Calculations on CaCO3 (calcium carbonate) (P212121) with DFT (PBE) yield a theoretical density of 2.61 g/cc, an energy above the convex hull of competing phases of 13 meV per atom and a cohesive energy of 6.09 eV/atom. Experiment gives CaCO3 (R-3c) a cohesive energy of 2850 kJ/mol (standard enthalpy of atomization). Experiment gives CaCO3 (trigonal (marble), R-3c) a density of 2.71 g/cm³.
Calculations on RbLuCl4 (P2/c) with r2SCAN+rVV10 yield a total magnetic moment per atom of 0.0 μ_B/atom.
Calculations on CsSrBr3 (cesium strontium bromide) (Pnma) with r2SCAN+rVV10 yield a formation energy of -2.3 eV/atom.
Calculations on Y2ZnTl (Fm-3m) with a calculation of the electrons' pair interaction (RPA screening on LDA's bands) yield a screened Coulomb parameter N(EF)⟨W⟩_FS of 0.43.
Calculations on SmMnCoSiC (C2/m) with DFT (PBEsol) (remark: 4f moments left out) yield a highest magnetic moment on any atom of 1.14 μB, a μ0M of 0.00 T, a spin polarization ratio at the Fermi energy (absolute value) of 0.0 % and a lowest energy among non-FM spin configurations, referenced to FM of -6 meV per magnetic atom.
With AFQMC on cohesion (against r2SCAN), we obtain for PbF4 (I4/mmm) a change in cohesive energy on going from DFT to auxiliary-field QMC of 0.07 eV/atom.
With r2SCAN meta-GGA, we obtain for MnNbF6 (P-1) a highest magnetic moment on any atom of 4.21 μB and a μ0M of 0.00 T.
With r2SCAN meta-GGA, we obtain for Pd5Pb3 (C2/c) a total magnetic moment per atom of 0.0 μ_B/atom.
With r2SCAN+U, we obtain for FeF2 (iron(II) fluoride) (Fm-3m) a total magnetic moment per atom of 0.0 μ_B/atom. When FeF2 (amorphous) is measured, the saturation moment per atom is 1.3 μB (film, approximate; saturated at high field, below 21 K, magnetization).
Calculations on Li10Cu2BN5 (C2/m) with r2SCAN meta-GGA yield a cell volume per atom of 12 Å³/atom.
With r2SCAN meta-GGA, we obtain for CrNiPt (Imm2) a total magnetic moment per atom of 0.0 μ_B/atom.
With PBEsol+DMFT at 600 K with a fixed double counting, paramagnetic, we obtain for Co5Zn (P-3m1) (double counting: fixed, kelvin: 600) an Eg (DMFT, paramagnetic) of 0.0 eV, a DMFT mass enhancement of 3.7, a DMFT Sommerfeld coefficient per mole of formula units of 202.3 mJ/(mol K²), a largest screened local moment along one axis from paramagnetic DMFT of 1.4 μB and a largest equal-time local moment along one axis in DMFT of 1.78 μB.
With r2SCAN meta-GGA, we obtain for ordered Rb0.5Li0.5O2 (I-42d) (remark: the magnetic order is undecided) a highest magnetic moment on any atom of 0.32 μB, a μ0M of 0.27 T and a lowest energy among non-FM spin configurations, referenced to FM of 0.0 meV per magnetic atom.
With r2SCAN+U, with Gd³⁺ and U = 5 eV, we obtain for Rb3GdF6 (P21/c) (U: 5, valence: 3) a r2SCAN+U energy of the highest occupied 4f state of -2.7 eV and a position of the lowest unoccupied 4f level (r2SCAN+U) of 9.3 eV.
Calculations on NdNi2As2 (P4/nmm) with DFT (PBE) yield a formation energy of -0.8 eV/atom.
With r2SCAN+rVV10, we obtain for galena (lead(II) sulfide) (Fm-3m) a computed band gap of 0.6 eV. In experiments on it, the band gap is 0.41 eV (direct).
Calculations on CoAlSb2Se6 (P21/m) with r2SCAN+rVV10 yield a total magnetic moment per atom of 0.0 μ_B/atom.
Calculations on Sr2MgIrO6 (I4/m) with r2SCAN+rVV10 yield a cell volume per atom of 12 Å³/atom.
Calculations on Mg2ZnWO6 (R3) with HSE06 hybrid DFT yield a computed direct gap Eg^dir of 4.73 eV and a theoretical density of 6.21 g/cc.
With r2SCANh, we obtain for CaHfO3 (calcium hafnate) (R-3) a computed band gap of 6.5 eV.
Calculations on Li2HfS3 (Immm) with HSE06 hybrid DFT yield a computed band gap of 2.0 eV.
Calculations on PbPtF6 (R-3m) with the Bethe-Salpeter equation (on r2SCAN's bands) yield a BSE binding energy of the lowest singlet exciton of 2.896 eV and a singlet–triplet energy gap ΔEST of 509.4 meV.
With r2SCAN+U, we obtain for Ba2Cr(BO3)2 (C2/m) a computed direct gap Eg^dir of 3.55 eV.
Calculations on Y6Se9S2 (Pm) with r2SCAN meta-GGA yield a G-modulus of 40 GPa and a tensile modulus of 101 GPa.